Computed values

## gas-phase reaction TiH(NMe2)3 → Ti(NMe2)2 + HNMe2
transition-state theory on PBE0-D3(BJ) results
remark: not checked against measurements; the saddle lies below the separated products; the products need a change of spin
log10 of the high-pressure-limit rate constant in s⁻¹ at 200 °C: -8.8
log10 of the high-pressure-limit rate constant in s⁻¹ at 300 °C: -4.8
log10 of the high-pressure-limit rate constant in s⁻¹ at 400 °C: -2.1

## gaseous NiH(NH2)Cl2
ωB97M-V//ωB97X-V results
remark: spin-contaminated; a species has a lower, rearranged form
E(triplet) − E(singlet): 11.8 kJ/mol

## a-In–Ga–Zn–O with cation ratio In:Ga:Zn = 5:1:6, O atom (bonded to 1 In and 3 Zn; 3.58 Å from the defect) at interstitial H (charge -1; as a hydroxyl; nearest metals Zn at 2.3 Å, Zn at 2.3 Å, Zn at 2.5 Å, In at 2.6 Å and Ga at 2.7 Å)
r²SCAN results
remark: such values missed their lab check; a learned potential made the glass; it may ionize in a larger cell; metals trap two of the electrons, and in HSE06 such forms are almost never as stable as charge +1; includes a lasting rearrangement of the glass
electric quadrupole coupling constant C_Q of the O-17 nucleus: -2.41 MHz
electric field gradient asymmetry parameter: 0.21

## gaseous H2NO, name: aminoxyl radical
ωB97M-V without VV10//ωB97X-D3(BJ) results
dipole moment: 3.06 D

## gaseous BiH2(NCO)
PBE0-D3(BJ) results
dipole moment: 4.12 D
HOMO level: -7.81 eV
calculated H-L gap: 6.07 eV
zero-point vibrational energy: 67.0 kJ/mol
standard-state entropy at 298 K: 329 J/(mol K)
harmonic wavenumber of the strongest infrared band: 2318 cm⁻¹

## electron-impact ion-pair formation from gas-phase RuO2F giving RuO2⁺ and F⁻
PBE0-D3(BJ)//ωB97X-D3(BJ) results
remark: not checked against measurements
thermodynamic threshold energy at 0 K: 10.73 eV

## surface-bound CH2CHC on (10-11)-oriented hexagonal MoSi2 with silicon termination
rev-vdW-DF2 results
remark: this method missed its lab check
reaction energy of formation from gaseous CH4 and gaseous H2: 3.00 eV

## (101) face of alpha-cristobalite SiO2 carrying 4.9 hydroxyls per square nanometre as single silanols, C atom (in C13H17HfO4; bonded to H, O and 2 C) of the adsorbed product of the step O-Hf(MeCp)2(OMe)* + O3 → O-Hf(MeCp)(OMe)(MeCpO3)* (earlier: Hf(MeCp)2Me(OMe) binds at O-H and loses Me as CH4), coverage 0.61 per nm²
HSE06 ΔSCF on r²SCAN+rVV10 geometries results
remark: its lab check passed, but had no case like this; the product may have lower forms
C 1s binding energy (referenced to the vacuum level of the adsorbate-free surface, calibrated to one measured line): 291.92 eV

## metal-to-metal interface of fcc Rh(111) with an interfacial C dose of 12.4 × 10¹⁴ at/cm², listed from the bottom up, close-packed rows parallel, the two leads twinned
r²SCAN results
remark: this method missed its lab check; an idealized interface; it has moments that may be an artifact; a lower structure may exist
W_sep at the weakest cut: 3.65 J/m2

## potassium–iodine neutral-atom pair in isolation, lowest electronic state found
scalar-relativistic r²SCAN results
HOMO energy at 1.2 Å: -3.00 eV
HOMO energy at 1.3 Å: -2.55 eV
HOMO energy at 1.4 Å: -3.20 eV
HOMO energy at 1.5 Å: -3.25 eV
HOMO energy at 1.6 Å: -3.24 eV
HOMO energy at 1.8 Å: -3.35 eV

## hafnium lead carbide MAX phase, (10-10) top surface, current along [-12-10], single crystal with fully diffuse surfaces
r²SCAN + a Boltzmann size-effect model results
remark: not checked against measurements; its bulk resistivity comes from a calculation that missed its lab check
resistivity at 295 K for a film thickness of 5 nm: 22.5 micro-ohm cm
resistivity at 295 K for a film thickness of 10 nm: 17.6 micro-ohm cm
resistivity at 295 K for a film thickness of 20 nm: 14.9 micro-ohm cm

## 4H-silicon carbide, Co_Si defect, 4H polytype, charge 0, spin 1/2, on the hexagonal site of Si, about Cs symmetry, nucleus: C with 3 Si at 1.87 to 1.89 Å and 1 Co at 1.93 Å, 1.93 Å from the atom with the most spin, mean of 2 alike
r²SCAN on HSE06 geometries results
remark: may be spin-contaminated
spin density integrated over the atom's Voronoi cell: -0.020 electrons

## an O vacancy near the interface of SiO2 on Si(001) under 1.5% biaxial compression, 2.7 Å into the amorphous SiO2 from interface 1, at a site bonded to 2 Si
HSE06 results
remark: one site in one model; shallow levels aren't counted
thermodynamically stable charge state across the entire band gap of Si: 0.00 e

## LaGaO3 crystallized in a perovskite lattice, stress-free, space group Pnma, pseudocubic axes a ≤ b ≤ c
LDA results
remark: the same calculation in PBEsol on the r2SCAN+rVV10 structure missed its lab check
electronic dielectric constant along a: 4.96
electronic dielectric constant ε∞ along b: 5.06
ε∞ along c: 5.06

## a-In–Ga–Zn–O with cation ratio In:Ga:Zn = 2:1:1, H atom (of a hydroxyl; nearest O at 0.989 and 1.77 Å; its O has Zn at 2.04 Å (which has 4 O), Zn at 2.18 Å (4 O), In at 2.18 Å (6 O)) at interstitial H (charge -1; as a hydroxyl; nearest metals In at 2.5 Å, Zn at 2.5 Å, In at 2.6 Å, In at 2.6 Å and Zn at 2.7 Å)
HSE06 on r²SCAN geometries results
remark: such values missed their lab check, which had only other elements; a learned potential made the glass; metals trap two of the electrons, and in HSE06 such forms are almost never as stable as charge +1
²H quadrupolar coupling constant (C_Q): 0.222 MHz
electric field gradient asymmetry parameter: 0.08

## O at the Ir(111)/TiN(111) coincidence interface with Ti-terminated TiN, one solute atom per 1.02 nm², matched at 16:13 surface cells, rotated by 13.9°, TiN strained by 0.8% and 0.8%
RPBE results
remark: not checked against measurements; an idealized interface, with no sites tried inside the TiN
solute segregation energy to the lowest-energy site from a substitutional site in bulk Ir (negative if bound): -2.91 eV

## baddeleyite-type hafnium oxide, Cr_Hf defect, charge +1, spin 1/2, about C1 symmetry, nucleus: Hf with 7 O at 2.05 to 2.28 Å, 3.32 Å from the atom with the most spin
HSE06 results
remark: hardly checked against measurements for such a metal; the isotropic part lacks core polarization
hafnium-177 hyperfine interaction tensor eigenvalue closest to zero: 11.9 MHz
intermediate-magnitude principal value of the ¹⁷⁷Hf hyperfine tensor: 12.2 MHz
¹⁷⁷Hf HFC principal value Aii (greatest in magnitude): 14.6 MHz

## the reactant complex of the gas-phase abstraction Ga(CH3)3 + CH3 → Ga(CH2)(CH3)2 + CH4, doublet
ωB97M-V//ωB97X-D3(BJ) results
remark: not checked against measurements
H(298 K) − ΣH(free reactants, 298 K): -18.0 kJ/mol

## wurtzite AlN(0001) thin-film capacitor with its top and bottom Cu(001) electrodes shorted together, 8 cation planes thick, fcc Cu strained to fit the film, abrupt single-domain model
r²SCAN+rVV10 results
remark: not checked against measurements
min. principal electrode strain for lattice matching to the film (tensile > 0): 2.4 %
maximum principal strain of the electrode matched to the film (tensile positive): 6.4 %

## N2 adsorbed on TiN(111), with a full layer of O in the places of the next N, and H on one O in three, coverage 1.08 per nm², intact
vdW-DF2 results
remark: not checked against measurements; an idealized termination
binding energy to the surface (negative if bound): -0.19 eV

## H3O⁺-assisted hydrolysis of Si(OH)F2–CH3 (a cluster mimicking low-k organosilica) at the Si–C bond in water, 3 further explicit waters, etchant at 1 mol/L, associative path
LC-ωPBE-D3(BJ)/SMD//B3LYP-D4 results
remark: this method missed its lab check; probably too high, as the hydronium must stay beside the bond
free energy of the pre-reaction complex with respect to the isolated reactants at 25 °C: 34.9 kJ/mol
Gibbs energy of the addition intermediate at 25 °C measured from the isolated reactants: 69.0 kJ/mol
G(TS2) − ΣG(isolated reactants) for Si–C breaking with 3 H transfers at 25 °C: 188.3 kJ/mol
Gibbs free energy of the product complex relative to the separated reactants at 25 °C: -32.9 kJ/mol

## the gas-phase protolysis PtCl2(CO)2 + HI → PtClI(CO)2 + HCl
PBE0-D3(BJ)//ωB97X-D3(BJ) results
remark: the same calculation in ωB97M-V missed its lab check on transition metals' reaction enthalpies
298 K reaction enthalpy: -39.6 kJ/mol

## Ia-3 phase of In2O3 with hafnium incorporated at 3.12% of its indium sites (9.5×10²⁰ dopants per cm³), periodic array of neutral dopants, site beside 6 O, at the undoped r2SCAN lattice, site symmetry 2, no spin-orbit coupling
HSE06 on r²SCAN geometries results
remark: not checked against measurements; another form is close in energy, and other methods may prefer it
energy shift of the top of the valence band on doping, with the cores of the host atoms lined up: -0.049 eV
band-unfolding weight of the VBM state: 94 %
VBM weight on Hf: 0.0 %
dopant-induced CB edge shift (host-core reference): -0.056 eV
unfolded weight at the conduction band edge Ec: 99 %
percentage contribution of hafnium to the conduction band minimum (CBM): 0.8 %

## RhAl in Pm-3m, slip by [001] on (110), under 3% compressive strain along the plane's normal, counting the work against that constant stress
PBEsol on r²SCAN geometries results
remark: not checked against measurements
unstable SFE with out-of-plane relaxation only: 1902 mJ/m²

## thermal ALD of Ni2Si on Ni-terminated δ-Ni2Si(100) (axes b < a < c) from Ni(dmap)2, then SiH3Cl, doses: 10 Pa for 2 s then 100 Pa for 10 s, with 5 s purges, dmap: 1-dimethylamino-2-propoxide
a mean-field microkinetic model on r²SCAN+rVV10//rev-vdW-DF2 (worse than guessing on published processes) results
remark: this model missed its lab check; growth from the precursor alone may be false; the model has no sink for the precursor's carbon, so any that stays limits growth; some by-products' volatility is assumed; saturation is unsure, as dense layers rebuild the surface; no growth of Ni2Si, with solid SiO2 favoured; that may be false, as this functional puts deposition too far uphill
net GPC (Ni, 100 °C): 0.00 atoms/nm²
net GPC (Si, 100 °C): 0.00 atoms/nm²
net GPC (Ni, 200 °C): 0.00 atoms/nm²
net GPC (Si, 200 °C): 0.00 atoms/nm²
net GPC (Ni, 300 °C): 0.00 atoms/nm²
net GPC (Si, 300 °C): 0.00 atoms/nm²

## AsIn2Pt8 in P4/mmm, r2SCAN structure
PBEsol + Boltzmann transport with a constant mean free path results
remark: not checked against measurements
orbital MR (B ⊥ I, Bλ = 100 T nm, three-axis average): 3.0 %
orbital MR (B ⊥ I, Bλ = 1000 T nm, three-axis average): 63 %
longitudinal orbital MR (three-axis average, field × mean free path = 100 T nm): 1.3 %
longitudinal orbital MR (three-axis average, field × mean free path = 1000 T nm): 18 %

## clean a-InGaZnO4 slab, Cl atom (bonded to Ta, and to Ga of the surface) of intact adsorbed TaCl5, coverage 0.86 per nm²
HSE06 ΔSCF on r²SCAN+rVV10 geometries results
remark: not checked against measurements; one small patch, and a learned potential made the glass; partly dissociated, with a bond stretched by over 18%; a bond of the surface opens
ΔEb(Cl 2p3/2) relative to the Ta-bound Cl site in an isolated TaCl5 molecule (2.32 Å from its non-H neighbor): -0.06 eV

## gas-phase dissociative ionization e⁻ + MeNO2 → NO2 + CH3⁺ + 2 e⁻, parent molecule: nitromethane
CCSD(T)//ωB97X-D3(BJ) results
thermodynamic threshold energy at 0 K: 12.35 eV

## Al at the Σ11 (332)[1-10] symmetric tilt grain boundary in bcc Mo, one solute atom per 0.93 nm²
RPBE results
remark: only its sign in r2SCAN was checked against measurements
Δ(2γ_int) per solute atom in the Rice-Wang model, solute at its most stable site on either fracture surface (negative = embrittling): -0.66 eV

## chlorine–nickel neutral-atom pair in isolation, lowest electronic state found, relative to the separate atoms
scalar-relativistic Hartree-Fock results
remark: not checked against measurements
energy relative to the separated atoms at R = 0.2 Å: 9033.0 eV
energy relative to the separated atoms at R = 0.25 Å: 5640.5 eV
energy relative to the separated atoms at R = 0.3 Å: 3672.3 eV
energy relative to the separated atoms at R = 0.35 Å: 2458.6 eV
energy relative to the separated atoms at R = 0.4 Å: 1705.9 eV
energy relative to the separated atoms at R = 0.45 Å: 1228.3 eV

## bare NiAl(110) surface, W atom (in C5O5W; bonded to 5 C, and to Al and Ni of the surface) of reacted W(CO)6 (split into C5O5W (on Al and Ni) and CO (on Ni)), coverage 1.08 per nm²
r²SCAN on r²SCAN+rVV10 geometries results
remark: other products may be lower
W Bader charge (ground state): 1.25 e
Bader charge of W with the core hole (hole charge included): 0.87 e
Bader electrons gained by the adsorbate upon core-hole creation (overestimates the charge transfer): 0.96

## F_O defect in a-In-Ga-Zn-O with a cation ratio of In:Ga:Zn = 1:3:6, charge +1, as a fluoride ion, with F bonded to Ga at 1.91 Å, Zn at 2.14 Å, Zn at 2.39 Å
r²SCAN results
remark: a learned potential made the glass
highest harmonic wavenumber of the defect with the host atoms frozen: 395 cm⁻¹
Bader charge on that F atom: -0.80 e